According to r2SCAN, an O atom (neighbours Ga at 1.89 Å (which has 4 O), Zn at 2.07 Å (5 O), In at 2.18 Å (5 O), In at 2.34 Å (6 O); H at 2.25 Å; 2.25 Å from the defect) at interstitial H (charge 0; as H on metal; nearest metals Zn at 1.8 Å, In at 2.4 Å, Zn at 2.5 Å, In at 2.9 Å and Ga at 3.2 Å) in amorphous InGaZnO4 of low density (5.53 g/cm³) (remark: a learned potential made the glass; this form is never the stable one in HSE06) has a net s spin on the atom (in its PAW sphere) of 0.006 electrons and a net p spin on the atom (in its PAW sphere) of 0.066 electrons.